DFT results

Task: estimate the r²SCAN result for ScGeBO5 in P63/mmc, hexagonal.
Answer: formation energy -2.44 eV/atom

Q: What does r²SCAN give for WMnCo2 in F-43m, cubic?
A: The largest atomic magnetic moment is 2.88 μ_B, the magnetisation μ_0M is 1.43 T, the magnitude of the spin polarisation P at the Fermi energy is 30 % and the energy of the lowest non-ferromagnetic order relative to the ferromagnetic state is 79 meV per magnetic atom.

Q: What does r²SCAN give for Ba2PI(10-17) in R-3m, rhombohedral?
A: The surface energy is 0.35 J/m2.

Q: What does r2SCAN+U give for Mn3TiO6 in P31m, trigonal?
A: The mean atomic volume is 10.7 Å³/atom.

Task: estimate the r²SCAN result for the (001) surface of SrSc4Pd5 in P4/mmm.
Answer: work function φ 2.38 eV

Q: What does r²SCAN give for Zn3InN3 in I4/mmm, tetragonal?
A: The magnetization M is 0.00 Bohr magnetons per atom.

Q: What does r²SCAN give for Ta2NbO8 in P2, monoclinic?
A: The mean atomic volume is 13.3 Å³/atom.

Q: What does r²SCAN give for CoNi2 in Pnma, orthorhombic?
A: The mean atomic volume is 10.6 Å³/atom.

Task: estimate the r2SCAN+U result for CdInTiF6 in P1 (remark: the magnetic order is undecided).
Answer: largest atomic magnetic moment 0.70 μ_B and magnetisation μ_0M 0.07 T

Q: What does r2SCAN+rVV10 give for Li2Mn2Te3 in P-3m1?
A: The magnetization M is 0.00 Bohr magnetons per atom.

Task: estimate the G0W0 from r2SCAN result for Al4Nb3O13F in P3, trigonal.
Answer: calculated smallest vertical QP gap minus fundamental QP gap (G₀W₀ without e–h interaction) 0.10 eV

Task: estimate the r²SCAN result for Nb2CoC2 in I4/mmm, tetragonal.
Answer: D_calc 7.75 g/cm^3, crystal binding energy relative to isolated atoms 7.06 eV/atom and electronic density of states at the Fermi level N(E_F) 0.272 per eV per atom